{"formula": "α-Al₂O₃", "case": "Ga_Al-Oᵢ associate, charge -2, atom: Al with 7 O at 1.83 to 2.36 Å, 1.9 Å from the defect", "xc": "r²SCAN ΔSCF", "remark": "such values missed their lab check, which had only other elements", "core-level Al 2p binding-energy shift (relative to the perfect crystal) [eV]": -0.59, "initial-state part of the Al 2p shift (relative to the perfect crystal) [eV]": -0.54, "final-state (screening) part of the Al 2p shift (relative to the perfect crystal) [eV]": -0.05}